Crystal & System & Functional & Remark & Result \\
\hline
antipolar orthorhombic (Pbca) Hf$_{0.5}$Zr$_{0.5}$O$_{2}$ co-doped with 9.38 cat.% Y and 9.38 cat.% V & zero stress, one Hf$_{13}$Zr$_{13}$Y$_{3}$V$_{3}$O$_{64}$ special quasirandom structure (SQS) & r²SCAN+rVV10 & - & ECN of Y 6.8; average bond distance of Y to its bonded neighbors 2.262 Å; ECN of Hf 6.8; average bond distance of Hf to its bonded neighbors 2.131 Å; ECN of Zr 6.7; average bond distance of Zr to its bonded neighbors 2.143 Å \\
polar orthorhombic ZrO$_{2}$ (space group 29) with cation-site Y at 12.5% and compensating O vacancies on 3.12% of the O sublattice & (001) film, 0% biaxial strain, one Zr$_{28}$Y$_{4}$O$_{62}$ SQS & r²SCAN+rVV10 & a more distorted form of the stress-free polar phase is lower & ECN of Y 6.8; average bond distance of Y to its bonded neighbors 2.296 Å; ECN of Zr 6.5; average bond distance of Zr to its bonded neighbors 2.137 Å; ECN of O 3.3; average bond distance of O to its bonded neighbors 2.149 Å \\